DFT results

- orthorhombic TaPdTe₅ (No. 63), 2D form, N = 2 layers: rev-vdW-DF2 density of states within about 0.2 eV of the Fermi level 0.315 states/eV per atom
- hexagonal CaLaRh₄In₂ (No. 187), (112̄0) surface, 11.3-Å-thick slab: BEEF-vdW density of states within about 0.2 eV of the Fermi level 0.718 states/eV per atom
- hexagonal YPt₂Al (No. 194), (112̄0) surface, 10.8-Å-thick slab: vdW-DF-cx density of states within about 0.2 eV of the Fermi level 0.475 states/eV per atom
- cubic YRuRhSn (No. 216), (1 1 0) surface, 6.9-Å-thick slab: LDA density of states within about 0.2 eV of the Fermi level 0.592 states/eV per atom
- orthorhombic trinickel phosphide (Ni₃P) (No. 63), (0 0 1) surface, 6.6-Å-thick slab: PBEsol density of states within about 0.2 eV of the Fermi level 0.733 states/eV per atom
- CuInO3 (R3m): r²SCAN+D4 density of states within about 0.2 eV of the Fermi level 0.349 states/eV per atom
- tetragonal RuRh₂Pt (No. 99), (1 1 0) surface, 5.7-Å-thick slab: r2SCAN density of states within about 0.2 eV of the Fermi level 1.352 states/eV per atom
- tetragonal Fe₂PtPd (No. 123): r2SCAN density of states within about 0.2 eV of the Fermi level 0.565 states/eV per atom, spin polarisation near the Fermi level -53.55 %, largest spin moment on one atom 3.187 μB
- ordered Ta₁.₅Nb₀.₅Mn, slab cut parallel to the (110) plane, ~9 Å slab cut parallel to the {110} planes of the cubic parent structure: r²SCAN-L density of states within about 0.2 eV of the Fermi level 1.038 states/eV per atom
- orthorhombic Ca₂YAu₂AgIn₃ (No. 38): LDA (remark: doubtful) density of states within about 0.2 eV of the Fermi level 0.557 states/eV per atom
- tetragonal Zr₂AgAl (No. 139), (1 0 0) surface, 8.6-Å-thick slab: r2SCAN density of states within about 0.2 eV of the Fermi level 0.973 states/eV per atom
- tetragonal ZrPd₂In (No. 123), (1 1 0) surface, 9.6-Å-thick slab: vdW-DF3-opt2 density of states within about 0.2 eV of the Fermi level 0.683 states/eV per atom
- tetragonal RuPt₅ (No. 123): HSE12 density of states within about 0.2 eV of the Fermi level 0.902 states/eV per atom
- tetragonal MgAu₇Al₂ (No. 139): PBEsol density of states within about 0.2 eV of the Fermi level 0.288 states/eV per atom
- orthorhombic MgZr₃Pt₂PdIn₂ (No. 38): v2-sregTM density of states within about 0.2 eV of the Fermi level 0.457 states/eV per atom
- hexagonal V₂WB₆ (No. 191), (101̄0) surface, 18.1-Å-thick slab: LDA density of states within about 0.2 eV of the Fermi level 0.459 states/eV per atom